HgCdO₂ in C2/m by DFT (r2SCAN) → formation energy of a surface O vacancy 1.66 eV
Sc₁₅NbGe₃₂ in Cm by DFT (r2SCAN) → volume per atom 18.2 Å³ per atom
Tb2Ni2In in Cmmm, (061) surface, no spin by DFT (r2SCAN) → E_vac − E_F 3.43 eV
LaNi₂PtB in Imma by DFT (r2SCAN) → heat of formation -0.67 eV per atom